Computed values

missing oxygen atom with 2 added hydrogen atoms near the Si(001)/Si4O5N2 interface, depth in Si = 0.6 Å, relative to interface 2 by r²SCAN (remark: one site in one model; a nearby site is lower; a lower state of another sort isn't counted; not checked against measurements) → binding energy (positive if bound) relative to 2 separate atoms of interstitial H 5.5 Å into the Si (Fermi level at the VBM of Si) 1.77 eV, binding energy (positive if bound) relative to 2 separate atoms of interstitial H 5.5 Å into the Si (Fermi level at mid-gap of Si) 2.53 eV, binding energy (positive if bound) relative to 2 separate atoms of interstitial H 5.5 Å into the Si (Fermi level at the CBM of Si) 2.66 eV